DFT results

Formula	Symmetry	Method	Result
orthorhombic Al₂InSr₈	#71	r2SCAN	Vzz at the In nucleus -2.14 ×10²¹ V/m²; In-site field-gradient asymmetry parameter 0.60; absolute value of eQV_zz/h at the indium nucleus 39.9 MHz; highest zero-field quadrupole resonance frequency of the In nuclei 6.45 MHz; Vzz at the Al nucleus 1.10 ×10²¹ V/m²; Al-site field-gradient asymmetry parameter 0.82
MgCrN2	P63/mmc	r2SCAN	Vzz at the Mg nucleus -0.36 ×10²¹ V/m²; Mg-site field-gradient asymmetry parameter 0.02; absolute value of eQV_zz/h at the magnesium nucleus 1.71 MHz; highest zero-field quadrupole resonance frequency of the Mg nuclei 0.514 MHz; Vzz at the Cr nucleus -4.45 ×10²¹ V/m²; Cr-site field-gradient asymmetry parameter 0.74
trigonal VSr₃Si₂O₈	#164	r2SCAN+U	Vzz at the V nucleus -0.83 ×10²¹ V/m²; V-site field-gradient asymmetry parameter 0.01; absolute value of eQV_zz/h at the vanadium nucleus 1.04 MHz; highest zero-field quadrupole resonance frequency of the V nuclei 0.224 MHz; Vzz at the Si nucleus -2.99 ×10²¹ V/m²; Si-site field-gradient asymmetry parameter 0.00
monoclinic HfNa₂Si₄O₁₁	#15	r2SCAN	Vzz at the Hf nucleus 16.9 ×10²¹ V/m²; Hf-site field-gradient asymmetry parameter 0.39; absolute value of eQV_zz/h at the hafnium nucleus 1381 MHz; highest zero-field quadrupole resonance frequency of the Hf nuclei 291 MHz